First-principles data

rock-salt ScAs (Fm-3m) (species: H2O O2, start: crystal) was studied in r²SCAN, where its energy released on H2O uptake equals 1.81 eV per molecule, its H2O mass uptake (step 1) equals 22.5 %, its energy released on O2 uptake equals 8.61 eV per molecule and its O2 mass uptake (step 1) equals 20.0 %.
Within r²SCAN, Ra2BaIrO6 (R-3) (species: H2O) is found to have an energy released on H2O uptake of 1.23 eV per molecule and a H2O mass uptake (step 1) of 2.1 %.
Nb11Tc7O52 (P3) (species: H2O) was studied in r²SCAN, where its energy released on H2O uptake equals 0.79 eV per molecule and its H2O mass uptake (step 1) equals 2.5 %.